First-principles data

At the HSE06 level, a (10-10)-oriented rhombohedral TiNb2Mo4Al surface [R-3m, no. 166] (5.2 Å thin film) shows a theoretical band gap of 0.0 eV.
According to HSEsol, orthorhombic Pb8Se5STe2 [F222, no. 22] (remark: doubtful: the cell's symmetry or starting geometry may have kept it from a lower structure) has a theoretical band gap of 0.6 eV.
According to HSE06, a (0 1 0)-oriented orthorhombic Ba5Ca surface [Amm2, no. 38] (4.3 Å thin film) has a theoretical band gap of 0.0 eV.
According to HSE06+D3(BJ), monoclinic InSbS3 [Cm, no. 8] has a theoretical band gap of 1.2 eV.
According to PBEsol+D3(BJ), a (1 0 0)-oriented monoclinic InGa3Al2P6 surface [C2, no. 5] (5.9 Å thin film) has a theoretical band gap of 0.6 eV.
According to WC, a (11-20)-oriented trigonal InGaNAs surface [P3m1, no. 156] (7.5 Å thin film) has a theoretical band gap of 0.6 eV.
At the HSE06 level, the (110) surface of ZrTaIr2 [P4/mmm] (6.3 Å film) shows a theoretical band gap of 0.0 eV.
According to LDA, tetragonal Sc2ZnAl2 [P4/mbm, no. 127] has a theoretical band gap of 0.0 eV.